crystal, space group, case, functional, remark, result
Ag2CuSbSe4, I-42m, -, r2SCAN+SOC, -, electronic DOS in a window of about ±0.2 eV centered on the Fermi energy 0.162 states/eV per atom
AgGaOS, P2_1/c, -, r2SCAN, -, computed smallest valence-to-conduction band gap at the same k-point 1.096 eV
Ru3PtGeSi3, -, "film, in (110) orientation,, film thickness ~11 Å", HSE06, -, electronic DOS in a window of about ±0.2 eV centered on the Fermi energy 0.221 states/eV per atom
Be2Hf(11-20) surface, P6/mmm, slab thickness = 7.5 Å, r2SCAN, -, surface energy per unit area 2.75 J m⁻²
Sn3Pt2S8Se2, P3m1, -, r2SCAN+D3(BJ), -, lattice parameter along the a axis 3.643 Å; unit-cell parameter c 28.51 Å
ZrHgS2, R-3m, -, r2SCAN, -, CBM effective mass 0.38 m₀
IrNiRu2Cu2, C2/m, -, HSE06, -, ΔH_f 0.22 eV/atom
ThIrBi, -, "film, in (110) orientation,, approximately 7 Å thick, with Y on the outermost Th sites", HSE06, doubtful: this k-mesh is coarse for a metal, WF 3.72 eV
Ti6Rh7Al16, Fm-3m, "Ni atom occupying a Rh lattice site (site 1 of 2), 1 of 7 replaced", r2SCAN+rVV10, -, electronic DOS in a window of about ±0.4 eV centered on the Fermi energy 0.468 states/eV per atom
CdHg2Te3, P3m1, "neutral Li interstitial defect, cell size N_atoms = 36", MS1, -, computed HOMO-LUMO gap 0.000 eV
WMo14Al, P4/mmm, "neutral Mo vacancy (site 3 of 5), cell size N_atoms = 32", HSE06, -, electronic DOS in a window of about ±0.4 eV centered on the Fermi energy 0.553 states/eV per atom
BaPt4In6, P-6m2, "neutral In-on-Pt antisite (8-fold site), 33-atom cell, from the pure elements", PBEsol, -, ΔE_f 1.08 eV
Zr6Ti12O, R-3m, "neutral H interstitial defect, cell size N_atoms = 38", MGGAC, -, electronic DOS in a window of about ±0.4 eV centered on the Fermi energy 0.914 states/eV per atom
alpha-Ti, P63/mmc, -, MS-PBEl, -, electronic DOS in a window of about ±0.4 eV centered on the Fermi energy 1.194 states/eV per atom
Nb2Pt3, Immm, "(001) surface, 21.2 Å film", r2SCAN+SOC, -, electronic DOS in a window of about ±0.2 eV centered on the Fermi energy 0.853 states/eV per atom
Zr2Ta2WC5, C2/m, -, vdW-DF3-opt2, -, electronic DOS in a window of about ±0.2 eV centered on the Fermi energy 0.345 states/eV per atom